DFT results

Q: What does r²SCAN give for AlBN2 (P-62m) (remark: doubtful: it includes the strain energy of another functional's geometry)?
A: The formation energy from the elements is -1.0 eV per atom.

Q: What does MACE-MPA-0 (machine-learned potential) give for NbHf3O8 (Cmmm) (remark: without LO-TO splitting)?
A: The highest Γ-point phonon frequency is 656 1/cm.